First-principles data

We ran DFT (PBEsol) on trigonal InGaNAs (11-20) (P3m1) (3.8 Å film) and found that its VBM depth below vacuum is 5.36 eV. We ran PET-OMat-S (machine-learned potential) on monoclinic Sn2Si4C3Ge3 (Cm) and found that its Hill-averaged shear modulus G_H is 38.35 GPa, its polycrystalline Young's modulus (Hill) is 100.9 GPa, its ν_H is 0.316, its estimated Vickers hardness (empirical correlation) is 5.791 GPa, its polycrystalline longitudinal elastic wave velocity v_l is 5.429 km/s and its polycrystalline shear wave velocity is 2.817 km/s.